Si, Mnᵢ, charge 0, spin 3/2, about C3v symmetry, nucleus: Si with 4 Si at 2.36 to 2.42 Å and 1 Mn at 2.70 Å, 2.7 Å from the atom with the most spin, mean of 3 alike
functional: r2SCAN on HSE06 geometries
net spin on the atom (in its Voronoi cell): -0.004 electrons